DFT results

compound & symmetry & case & theory & remark & result \\
\hline
orthorhombic calcium cobalt nickel arsenide (Ca$_2$CoNi$_3$As$_4$) & C222, no. 21 & Fe incorporated on the Ni sublattice (4-fold site), 1 in every 9 substituted & PBEsol & - & density of states within about 0.4 eV of the Fermi level 0.593 states/eV per atom; spin polarisation near the Fermi level -3.04 %; net spin moment of the cell 3.913 μB; largest spin moment on one atom 1.275 μB \\
hexagonal dinickel germanide (Ni$_2$Ge) & P$\bar{6}$2m, no. 189 & Zn incorporated on the Ge sublattice (site 1 of 2), 1 in every 9 substituted & r2SCAN+rVV10+SOC & - & density of states within about 0.4 eV of the Fermi level 0.633 states/eV per atom \\
delta′-niobium mononitride & - & Sb incorporated on the Nb sublattice, 1 in every 18 substituted & r2SCAN+SOC & - & density of states within about 0.4 eV of the Fermi level 0.222 states/eV per atom \\
rhombohedral Ta-Nb-Co compound TaNb$_5$Co$_7$ & R3m, no. 160 & - & r2SCAN & doubtful: the cells may be in different spin or electronic states, so their differences needn't come from the stated change & density of states within about 0.4 eV of the Fermi level 1.190 states/eV per atom \\
trigonal TiMo$_2$SiC$_4$ & P3m1, no. 156 & - & EV93 & - & density of states within about 0.4 eV of the Fermi level 0.290 states/eV per atom \\
tetragonal Zr-Co-Ga compound Zr$_5$Co$_2$Ga & I4/mcm, no. 140 & Zn incorporated on the Ga sublattice, 1 in every 4 substituted & MS-PBEl & - & density of states within about 0.4 eV of the Fermi level 1.131 states/eV per atom \\
orthorhombic Sr-Pd-Au-Ga compound SrPdAuGa$_2$ & Cmme, no. 67 & - & PBEsol & - & density of states within about 0.4 eV of the Fermi level 0.501 states/eV per atom \\
monoclinic ordered TiPtS$_{1.5}$Se$_{2.5}$ & Pm, no. 6 & As incorporated on the S sublattice (site 3 of 3), 1 in every 6 substituted & rVV10 & - & density of states within about 0.4 eV of the Fermi level 0.433 states/eV per atom \\
orthorhombic iridium cobalt silicide (IrCo$_3$Si$_2$) & Pmc2$_1$, no. 26 & - & HSE06 & - & density of states within about 0.4 eV of the Fermi level 0.215 states/eV per atom; spin polarisation near the Fermi level 0.77 %; largest spin moment on one atom 1.805 μB \\
cubic chromium silver selenide (CrAg$_3$Se$_4$) & P$\bar{4}$3m, no. 215 & Cd incorporated on the Ag sublattice, doped with 8.33% cadmium & vdW-DF & - & density of states within about 0.4 eV of the Fermi level 0.488 states/eV per atom; spin polarisation near the Fermi level 45.03 %; net spin moment of the cell 5.399 μB; largest spin moment on one atom 2.071 μB \\
K2Mo3As3 & P-6m2 & Ta substituting for Mo (site 2 of 2), 1 in 12 & r2SCAN+SOC & - & density of states within about 0.4 eV of the Fermi level 0.445 states/eV per atom \\
orthorhombic Ca-Ga-Sn compound CaGa$_2$Sn & Pnma, no. 62 & Mg incorporated on the Sn sublattice, 1 in every 8 substituted & HSE06 & - & density of states within about 0.4 eV of the Fermi level 0.212 states/eV per atom \\
A15 Mo$_3$Ge & Pm$\bar{3}$n, no. 223 & Sn incorporated on the Mo sublattice, 1 in every 24 substituted & HSE06 & - & density of states within about 0.4 eV of the Fermi level 0.425 states/eV per atom \\
rhombohedral RuCo$_3$Ge$_3$Si & R3, no. 146 & neutral Ge-on-Ru antisite defect, calculated in a cell of 32 atoms & rVV10 & - & density of states within about 0.4 eV of the Fermi level 0.490 states/eV per atom; net spin moment of the cell 0.000 μB; largest spin moment on one atom 0.001 μB \\
trigonal scandium palladium silicide (ScPdSi) & P31m, no. 157 & Ta incorporated on the Sc sublattice, 1 in every 9 substituted & PBEsol & - & density of states within about 0.4 eV of the Fermi level 0.526 states/eV per atom \\
trigonal Nb-Fe-Al compound NbFe$_8$Al$_3$ & P3m1, no. 156 & neutral Al monovacancy (next to 3 Al, 12 Fe and 1 Nb), calculated in a cell of 36 atoms & PBEsol & - & density of states within about 0.4 eV of the Fermi level 1.079 states/eV per atom; spin polarisation near the Fermi level -0.85 %; net spin moment of the cell 26.57 μB; largest spin moment on one atom 1.470 μB \\
tetragonal Mn-Pt-Ni compound MnPtNi$_2$ & P4/mmm, no. 123 & - & N12 & - & density of states within about 0.4 eV of the Fermi level 1.092 states/eV per atom; spin polarisation near the Fermi level 10.21 %; largest spin moment on one atom 3.330 μB \\
rhombohedral titanium tantalum carbide (TiTaC) & R3m, no. 160 & Sc incorporated on the Ta sublattice (site 1 of 2), 1 in every 8 substituted & PBEsol & - & density of states within about 0.4 eV of the Fermi level 0.619 states/eV per atom \\
monoclinic Mo-Al compound MoAl$_4$ & Cm, no. 8 & - & MS-B86bl & - & density of states within about 0.4 eV of the Fermi level 0.355 states/eV per atom \\
tetragonal Ca-Cu-Al compound CaCu$_2$Al$_2$ & P4/nmm, no. 129 & neutral Al monovacancy (5-fold site), calculated in a cell of 30 atoms & r2SCAN & - & density of states within about 0.4 eV of the Fermi level 0.445 states/eV per atom \\
hexagonal barium gallium germanide (BaGaGe) & P6$_3$/mmc, no. 194 & Si incorporated on the Ge sublattice, doped with 25% silicon & r2SCAN & - & density of states within about 0.4 eV of the Fermi level 0.426 states/eV per atom \\
monoclinic Ti-Ag-Al compound Ti$_3$AgAl$_4$ & P2/m, no. 10 & neutral Al monovacancy (next to 2 Ag, 4 Al and 6 Ti), calculated in a cell of 32 atoms & HSE06 & - & density of states within about 0.4 eV of the Fermi level 0.540 states/eV per atom \\
gold (Au) & - & - & mBEEF & - & density of states within about 0.4 eV of the Fermi level 0.268 states/eV per atom \\
Ni3Bi2Se2 & C2/m & neutral Se-on-Bi antisite (site 1 of 2), 28-atom cell & PBEsol & - & density of states within about 0.4 eV of the Fermi level 0.431 states/eV per atom \\
cubic rhodium aluminum antimonide (Rh$_8$Al$_7$Sb) & Fd$\bar{3}$m, no. 227 & two widely spaced dopants & vdW-DF3-opt1 & - & density of states within about 0.4 eV of the Fermi level 0.546 states/eV per atom \\
monoclinic tin germanide (Sn$_5$Ge$_7$) & P2, no. 3 & In incorporated on the Ge sublattice (site 4 of 4), 1 in every 14 substituted & HSE06 & - & density of states within about 0.4 eV of the Fermi level 0.123 states/eV per atom \\
cubic Ba-Pt compound BaPt$_2$ & Fd$\bar{3}$m, no. 227 & Pd incorporated on the Pt sublattice, 1 in every 16 substituted & LDA & - & density of states within about 0.4 eV of the Fermi level 0.475 states/eV per atom \\
Cu2InBi2Se2O4 & I4/mmm & - & rVV10 & - & density of states within about 0.4 eV of the Fermi level 0.275 states/eV per atom \\
Fe5Co3 & R-3m & - & r2SCAN & - & density of states within about 0.4 eV of the Fermi level 0.319 states/eV per atom; spin polarisation near the Fermi level -15.07 %; largest spin moment on one atom 2.993 μB \\
L12 PdCu$_3$ & - & Ru incorporated on the Pd sublattice, 1 in every 8 substituted & r2SCAN+SOC & - & density of states within about 0.4 eV of the Fermi level 0.480 states/eV per atom \\
Ta2Si & I4/mcm & Mo substituting for Si, 1 in 8 & BEEF-vdW & - & density of states within about 0.4 eV of the Fermi level 0.709 states/eV per atom \\
tetragonal lanthanum platinum palladium boride (La$_2$Pt$_2$Pd$_4$B) & I4/mmm, no. 139 & Ni incorporated on the Pt sublattice, 1 in every 8 substituted & HSE06 & - & density of states within about 0.4 eV of the Fermi level 0.283 states/eV per atom \\